| Compound | Space group | System | Functional | Remark | Surface energy γ [J m⁻²] |
|---|---|---|---|---|---|
| orthorhombic KInS | Cmcm | (001) surface, 12.0 Å slab | HSE | doubtful: it includes the strain energy of another functional's geometry | 0.20 |